Simulation summary

| Formula | Space group | System | Method | Remark | Result |
|---|---|---|---|---|---|
| AgPd | No. 156 | ε_biax = +2.4% in the (11-20) plane, all other strains zero | AM05 | - | density of states within about 0.2 eV of the Fermi level 0.741 states/eV per atom; mean Fermi velocity 4.275 10⁵ m/s; energy relative to the unstrained cell 18.00 meV/atom; mean in-plane stress, positive in tension 6.908 GPa |
| L12 TiZn₃ | No. 221 | - | r2SCAN meta-GGA | - | density of states within about 0.2 eV of the Fermi level 0.749 states/eV per atom; mean Fermi velocity 3.745 10⁵ m/s |
| Fe₃CdSn | No. 160 | biaxially strained by -0.75% in the (0001) plane | DFT (PBE) | - | density of states within about 0.2 eV of the Fermi level 0.937 states/eV per atom; spin polarisation near the Fermi level -43.86 %; largest spin moment on one atom 2.256 μB; energy relative to the unstrained cell 1.440 meV/atom; mean in-plane stress, positive in tension -1.593 GPa |
| B2 IrAl | Pm-3m | - | DFT-LDA | doubtful | density of states within about 0.2 eV of the Fermi level 0.300 states/eV per atom |
| NbHg₆ | No. 225 | lattice fixed to that of CrHg₆ | BLYP | - | density of states within about 0.2 eV of the Fermi level 0.874 states/eV per atom |
| ScTiPt₂ | No. 38 | - | AM05 | - | density of states within about 0.2 eV of the Fermi level 0.777 states/eV per atom; mean Fermi velocity 3.186 10⁵ m/s |
| Cr₄MoN₅ | No. 187 | - | r2SCAN meta-GGA | - | density of states within about 0.2 eV of the Fermi level 0.686 states/eV per atom |
| γ-TiH | P42/mmc | -2.4% biaxial strain in the (001) plane | WC | doubtful: the k-mesh, or the interpolation on it, may be too coarse | density of states within about 0.2 eV of the Fermi level 0.587 states/eV per atom |